Calculated properties

| Crystal | Space group | System | Theory | Remark | Result | experimental value |
|---|---|---|---|---|---|---|
| LiInCo4Se8 | F-43m | - | PBEsol | - | a-axis length 10.21 Å; ρ 6.179 g cm⁻³; average nearest-neighbor distance 2.391 Å | - |
| MnSb2FeO6 | R3 | - | PBE | - | formation energy per atom -1.33 eV atom⁻¹ | - |
| SnSi2CGe2 | Imm2 | -1.2% biaxial strain in the (001) plane | PBEsol | - | volume per atom 18.8 A^3/atom | - |
| MoIrGe2 | P21 | -0.8% biaxial strain in the (001) plane | r2SCAN | - | longest Mo bond length in the first coordination shell 3.114 Å | - |
| PbSn4S5 | I4/mmm | +1.6% biaxial strain in the (001) plane | WC | - | energy relative to the unstrained structure 6.262 meV atom⁻¹; average in-plane normal stress (+ tensile, − compressive) 2.430 GPa | - |
| AuCr2RuO4 | C2/m | - | MACE-MPA-0 (machine-learned potential) | not the ground state | volume per atom 12.3 A^3/atom | - |
| ordered AlP0.5As0.5 | R3m | - | PBE | - | orientationally averaged effective hole mass (harmonic average) 0.277 m_e; isotropic shear modulus μ (Hill approximation) 43.31 GPa; Young's modulus (Voigt–Reuss–Hill average) 108.9 GPa; elastic tensor component C11 140.3 GPa; elastic tensor component C12 46.07 GPa | - |
| Al2Zr2O7 | C2/m | - | LDA | - | CBM effective mass 1.27 m_e | - |
| Sc2Ti2O7 | C2/m | - | PBE0 | - | calculated band gap Eg 6.11 eV | - |
| RuCuAl | F-43m | - | PET-OMat-S (machine-learned potential) | - | polycrystalline P-wave velocity 4.829 km/s; polycrystalline transverse sound velocity 1.214 km/s; θD from the mean sound velocity 166.6 K | - |
| Ca2GaSbO6 | P4/mmm | - | PBE | - | volume per atom 12.3 A^3/atom | - |
| NiCu | P-6m2 | - | r2SCAN | doubtful | electronic DOS in a window of about ±0.2 eV centered on the Fermi energy 1.188 states/eV per atom | - |
| c-BP | - | biaxially strained by +2.4% in the (001) plane | PBE | - | ρ 2.846 g cm⁻³; average nearest-neighbor distance 1.994 Å; distance from phosphorus to the closest atom in its first coordination shell 1.994 Å; longest P bond length in the first coordination shell 1.994 Å; ε⊥ (normal to the (001) plane) -1.030 % | unstrained BP (F-43m): density = 2.9 g/cm³ |
| Y3C2Br | P-3m1 | biaxially strained by +1.5% in the (0001) plane | LDA | - | lowest Γ-point phonon frequency excluding acoustic modes (imaginary reported as negative) -128.3 cm⁻¹ | - |
| HfZrN2 | P-6m2 | +1% uniaxial strain along [1-100] | PBE | - | volume per atom 12.0 A^3/atom | - |
| TiMoN2 | P-6m2 | - | PET-OMat-S (machine-learned potential) | - | bulk modulus B0 298 GPa | - |
| KLaZr2O6 | P4/mmm | 5 GPa | PBE0@PBE | - | calculated band gap Eg 5.66 eV | - |
| ordered Sn0.5Si0.5O2 | Cmmm | biaxially strained by -3% in the (100) plane | MACE-MPA-0 (machine-learned potential) | - | energy relative to the unstrained structure 30.11 meV atom⁻¹; average in-plane normal stress (+ tensile, − compressive) -16.86 GPa | - |
| Cu2AsBr | P3m1 | uniaxial ε_[11-20] = +3%, ε⊥ = 0 | SevenNet-0 (machine-learned potential) | - | energy relative to the unstrained structure 2.590 meV atom⁻¹; axial stress under uniaxial loading (tensile positive) 1.307 GPa | - |
| Al4PAs2Sb | Pmm2 | - | PBE+D4 | - | orientationally averaged effective hole mass (harmonic average) 0.348 m_e | - |
| RbBr | Pm-3m | biaxially strained by +2% in the (001) plane | GW (G0W0 from PBE) | - | calculated minimum direct band gap 6.807 eV | unstrained RbBr (rocksalt, Fm-3m): band gap = 7.4 eV |
| B2NP | P3m1 | - | GFN1-xTB (tight binding) | - | lowest Γ-point phonon frequency excluding acoustic modes (imaginary reported as negative) -140.2 cm⁻¹ | - |
| TiMo2ReS8 | P3m1 | +3% equibiaxial strain in (0001), other strain components zero | WC | - | largest single-site spin moment (m_max) 0.000 μB | - |
| TaP | P-6m2 | - | AM05 | - | volume per atom 15.4 A^3/atom | - |